Computed values

With DFT-r2SCAN, we obtain for B incorporated on the Si sublattice paired with C incorporated on the Si sublattice in beta-Si3N4 [No. 176] (overall spin moment 1 μB when the defect charge is 0, 0 μB when it is -1, metastable arrangement when it is 0) (remark: the pair isn't bound at some charges; such values missed their lab check) a ħω_eff, charge state q = 0, along the 0/-1 configuration coordinate of 46 meV, a lattice relaxation energy in charge state -1, starting from the relaxed structure of charge state 0 of 0.64 eV, a Huang–Rhys factor on the q = -1 potential energy surface, starting from the q = 0 structure of 7.7, a ħω_eff, charge state q = -1, along the 0/-1 configuration coordinate of 70 meV and a full width at half maximum of the emission band at 0 K for electron capture at charge 0 of 0.62 eV. With DFT-r2SCAN, we obtain for Cd incorporated on the Zr sublattice in monoclinic ZrO2 [No. 14] (M_tot = 1 μ_B at q = +1, M_tot = 0 μ_B at q = 0) (remark: the same atoms are lower as another defect; such values missed their lab check) a ħω_eff, charge state q = +1, along the +1/0 configuration coordinate of 30 meV, a lattice relaxation energy in charge state 0, starting from the relaxed structure of charge state +1 of 0.99 eV, a Huang–Rhys factor on the q = 0 potential energy surface, starting from the q = +1 structure of 22, a ħω_eff, charge state q = 0, along the +1/0 configuration coordinate of 38 meV and a full width at half maximum of the emission band at 0 K for electron capture at charge +1 of 0.56 eV. Calculations on Fe incorporated on the Hf sublattice in ordered Hf0.5Zr0.5O2 [No. 7] (M_tot = 5 μ_B at q = +1, M_tot = 6 μ_B at q = 0) with DFT-r2SCAN (remark: the same atoms are lower as another defect; the spin is unsure; a lower electronic state was found; such values missed their lab check) yield a ħω_eff, charge state q = +1, along the +1/0 configuration coordinate of 30 meV, a lattice relaxation energy in charge state 0, starting from the relaxed structure of charge state +1 of 1.16 eV, a Huang–Rhys factor on the q = 0 potential energy surface, starting from the q = +1 structure of 34, a ħω_eff, charge state q = 0, along the +1/0 configuration coordinate of 29 meV and a full width at half maximum of the emission band at 0 K for electron capture at charge +1 of 0.56 eV. Calculations on Mg incorporated on the Al sublattice paired with the Al vacancy in AlN (overall spin moment 2 μB when the defect charge is +2, 1 μB when it is +1, metastable arrangement when it is +1) with DFT-HSE06 (remark: the same atoms are lower as another defect; one charge is never the lowest (negative U); such values missed their lab check) yield a ħω_eff, charge state q = +2, along the +2/+1 configuration coordinate of 60 meV, a lattice relaxation energy in charge state +1, starting from the relaxed structure of charge state +2 of 0.76 eV, a Huang–Rhys factor on the q = +1 potential energy surface, starting from the q = +2 structure of 11, a ħω_eff, charge state q = +1, along the +2/+1 configuration coordinate of 62 meV and a full width at half maximum of the emission band at 0 K for electron capture at charge +2 of 0.54 eV. Calculations on C incorporated on the O sublattice in MgO (M_tot = 2 μ_B at q = 0, M_tot = 1 μ_B at q = -1) with DD-r²SCAN (remark: such values missed their lab check) yield a ħω_eff, charge state q = 0, along the 0/-1 configuration coordinate of 59 meV, a lattice relaxation energy in charge state -1, starting from the relaxed structure of charge state 0 of 1.28 eV, a Huang–Rhys factor on the q = -1 potential energy surface, starting from the q = 0 structure of 19, a ħω_eff, charge state q = -1, along the 0/-1 configuration coordinate of 61 meV and a full width at half maximum of the emission band at 0 K for electron capture at charge 0 of 0.70 eV. Calculations on Be incorporated on the Ga sublattice paired with the As vacancy in GaAs (m = 1 μB (q = +1) and 0 μB (q = 0), metastable geometry for q = +1 and 0) with HISS (remark: one charge is never the lowest (negative U); one vibration describes it poorly; such values missed their lab check) yield a ħω_eff, charge state q = +1, along the +1/0 configuration coordinate of 10 meV, a Huang–Rhys factor on the q = 0 potential energy surface, starting from the q = +1 structure of 58, a ħω_eff, charge state q = 0, along the +1/0 configuration coordinate of 12 meV and a full width at half maximum of the emission band at 0 K for electron capture at charge +1 of 0.13 eV. With DD-r²SCAN, we obtain for B incorporated on the Ga sublattice paired with Ca incorporated on the Ga sublattice in GaN (M_tot = 2 μ_B at q = +1, M_tot = 1 μ_B at q = 0) (remark: the same atoms are lower as another defect; such values missed their lab check) a ħω_eff, charge state q = +1, along the +1/0 configuration coordinate of 32 meV, a lattice relaxation energy in charge state 0, starting from the relaxed structure of charge state +1 of 0.68 eV, a Huang–Rhys factor on the q = 0 potential energy surface, starting from the q = +1 structure of 17, a ħω_eff, charge state q = 0, along the +1/0 configuration coordinate of 35 meV and a full width at half maximum of the emission band at 0 K for electron capture at charge +1 of 0.42 eV.